DFT results

Free carriers (electrons) in orthorhombic Au1 Bi1 Na2 [Cmcm, no. 63] was studied in r2SCAN with spin–orbit coupling (remark: The undoped crystal's own electrons and holes change the coefficient by 10 μV/K or more up to 10¹⁸ per cm³ at 300 K, up to 10¹⁹ at 600 K and up to 10²⁰ at 900 K, and the second set's often at heavier doping and lower temperature too. Those values hang on the gap, and on giving electrons and holes the same relaxation time. r2SCAN usually makes a gap too narrow. HSE06 gives these bands a gap of 0.39 eV), where its maximum S²σ/τ at 300 K equals 8.5 ×10¹⁰ W/(m K² s), its maximum S²σ/τ at 600 K equals 29 ×10¹⁰ W/(m K² s) and its maximum S²σ/τ at 900 K equals 56 ×10¹⁰ W/(m K² s).
olivine lithium ferrophosphate was studied in r2SCAN+U, where its rms vibrational amplitude of lithium along a single axis at T = 0 K equals 0.093 Å, its rms vibrational amplitude of iron along a single axis at T = 0 K equals 0.042 Å, its rms vibrational amplitude of phosphorus along a single axis at T = 0 K equals 0.040 Å and its rms vibrational amplitude of oxygen along a single axis at T = 0 K equals 0.057 Å.